compound; symmetry; method; average κL at 300 K [W/(m K)]; κl,avg (300 K, no isotope scattering) [W/(m K)]
Mg7CdO8; Pmmm; PET-MAD-S 1.6 (machine-learned potential); 11.59; 11.96